Calculated properties

[r2SCAN shifted to the HSE06 gap] O12P3SbTi (R3c, rhombohedral): direct absorption onset at α = 1 μm⁻¹ = 4.73 eV, computed onset–gap separation (E_onset − E_gap) = 0.21 eV, direct absorption onset at α = 10 μm⁻¹ = 4.97 eV, α_direct at λ = 589 nm = 0.00 per μm, ideal solar conversion efficiency of a 0.5 micron thick PV cell without phonon-assisted absorption = 0.0 %
[r2SCAN+U shifted to the HSE06 gap] Cr2CsFeO8 (C2/m, monoclinic): direct absorption onset at α = 1 μm⁻¹ = 3.36 eV, computed onset–gap separation (E_onset − E_gap) = 0.22 eV, direct absorption onset at α = 10 μm⁻¹ = 3.46 eV, α_direct at λ = 589 nm = 0.00 per μm, ideal solar conversion efficiency of a 0.5 micron thick PV cell without phonon-assisted absorption = 2.1 %